Computed values

Crystal; Case; Theory; Remark; Gibbs free energy of reaction at 25 °C [kJ/mol]; Δ_rE (electronic) [kJ/mol]
formation of H2O and SnH3(OGeH3) from H2O2 and SnH3(GeH3) in aqueous solution; undissociated molecules at 1 mol/L in pure water, no explicit solvent; ωB97M-V/SMD//B3LYP-D4; checked against only a few measurements; -330.3; -342.3